Computed values

## HfTiTa₂Ge₂ [#107], Pb_Ta defect, sublattice concentration 1/10
PBEsol results
substitution energy E_sub: 2.79 eV

## Co4Ru2NiPdCu6 [Amm2]
PBEsol results
enthalpy of formation: 0.12 eV/atom